DFT results

At the HSE06 hybrid DFT level, ordered TaVGe₀.₅Si₀.₅ in P4mm shows a ΔHf of -0.63 eV per atom.

At the DFT (PBEsol) level, MgCdZnS₃ in P3m1 shows a ΔHf of -0.93 eV per atom.

According to DFT (PBEsol), V₃CuAg in Cmcm has a ΔHf of 0.12 eV per atom.

At the WC level, BaCuAgGeS₃Se in P1 (remark: doubtful: it includes the strain energy of another functional's geometry) shows a ΔHf of -0.78 eV per atom.

At the optB88-vdW level, SrNi₂Si₂ in I4/mmm shows a ΔHf of -0.57 eV per atom.

At the DFT (PBEsol) level, RuAu in P4/nmm shows a ΔHf of 0.17 eV per atom.

According to HSE06 hybrid DFT, LaTaNi₂Ge₂ in P3̄m1 has a ΔHf of -0.68 eV per atom.

According to HSE06 hybrid DFT, Pd₄CuAuSn₄ in C2/m has a ΔHf of -0.49 eV per atom.

According to r2SCAN meta-GGA, K2PbSTe in P21/m has a ΔHf of -1.02 eV per atom.

At the SCAN level, ZrAl2Si in Cmcm shows a ΔHf of -0.45 eV per atom.

According to HSE06 hybrid DFT, NaRbK2OI2 in I4mm has a ΔHf of -1.38 eV per atom.

According to HSE06 hybrid DFT, MgYSn₂ in I4/mmm has a ΔHf of -0.47 eV per atom.

According to HSE06 hybrid DFT, Ni₄AgSb in C2/m has a ΔHf of 0.08 eV per atom.

According to AM05, Nb₂Mo₂V₃CrC₄ in I4mm (remark: doubtful: it includes the strain energy of another functional's geometry) has a ΔHf of -0.30 eV per atom.

When CaCl2 (hydrophilite, Pnnm) is measured, the formation enthalpy is -795 kJ/mol, or -2.7464 eV/atom (298 K). At the PET-MAD-S 1.6 (machine-learned potential) level, CaCl₂ in P4₂/mnm shows a ΔHf of -2.74 eV per atom.

According to r2SCAN meta-GGA, Ti₂PtRe in P4/mmm has a ΔHf of -0.78 eV per atom.

According to r2SCAN meta-GGA, SrCuZnGa in R3m has a ΔHf of -0.29 eV per atom.

According to r2SCAN meta-GGA, RbKSe₅ in Cm has a ΔHf of -0.69 eV per atom.

According to r2SCAN+SOC, TaNbWCu in P4mm has a ΔHf of 0.06 eV per atom.

According to r2SCAN-L, BaAg₂Si₂ in I4/mmm has a ΔHf of -0.24 eV per atom.

At the DFT (PBEsol) level, V2MoP3 in R32 shows a ΔHf of -0.87 eV per atom.

At the MS-PBEl level, ordered Mg₀.₅Cd₀.₂₅Hg₀.₂₅Se in I4̄2m shows a ΔHf of -0.85 eV per atom.

At the DFT (PBEsol) level, HfCu₃ in Pm3̄m shows a ΔHf of 0.12 eV per atom.

According to rVV10, BiOI in C2/m has a ΔHf of -1.12 eV per atom.

At the DFT (PBEsol) level, ordered Mg₀.₂Cd₀.₂Zn₀.₆O in R3m shows a ΔHf of -1.58 eV per atom.

According to optB86b-vdW, HfZr₂B₆ in P6/mmm has a ΔHf of -1.06 eV per atom.

According to PET-OMAD-S (machine-learned potential), Ta₅Mo₂ in I4/mmm has a ΔHf of -0.11 eV per atom.

According to PET-OMAD-S (machine-learned potential), ordered In₀.₅Al₀.₅As₀.₅P₀.₅ in Pmmn (remark: doubtful: the cells may differ in a second way, such as a distortion that only some of them made, so their differences needn't come from the stated change) has a ΔHf of -0.15 eV per atom.

According to r2SCAN meta-GGA, In2GaAlSb3P in P1 has a ΔHf of -0.28 eV per atom.

According to PET-OMat-S (machine-learned potential), InGa₅AlSb₇ in R3m has a ΔHf of -0.13 eV per atom.

According to r2SCAN+rVV10, ordered Zr₀.₅Ti₀.₅SSe in P3m1 has a ΔHf of -1.56 eV per atom.

According to DFT (PBEsol), ordered Sc₂Sn₀.₅Si₀.₅O₂ in Cmmm has a ΔHf of -2.45 eV per atom.